Formula & Case & Theory & Remark & C_Q(¹¹⁵In) [MHz] & EFG tensor asymmetry \\
\hline
low-density amorphous structure of InGaZnO4 at 5.24 grams per cubic centimetre & In atom (with a share of the trapped electrons; neighbours O at 2.10, 2.19, 2.34 and 2.63 Å; nearest metal Zn at 2.86 Å; 2.0 Å from the defect) at an O vacancy holding one H (charge -1; as H on metal; the missing O was bonded to 1 In, 2 Ga and 1 Zn; nearest metals Zn at 1.6 Å, In at 2.0 Å, Ga at 2.3 Å, In at 3.2 Å and Ga at 3.4 Å) & r2SCAN meta-GGA & such values missed their lab check, which had only other elements; a learned potential made the glass; it may ionize in a larger cell; metals trap two of the electrons, and in HSE06 such forms are almost never as stable as charge +1; the sign means little, as η is near 1 & -298 & 0.93 \\